Calculated properties

monoclinic hafnium dioxide (P21/c), Lu_Hf-Li_i complex, lowest-energy configuration for each charge state; DD-r2SCAN (remark: not checked against measurements); transition level ε(1+/0) measured from the VBM 0.74 eV; pressure coefficient of the (+1/0) transition level relative to the valence band maximum -4 meV/GPa; pressure coefficient of the (+1/0) transition level relative to the conduction band, as depth below the CBM 11 meV/GPa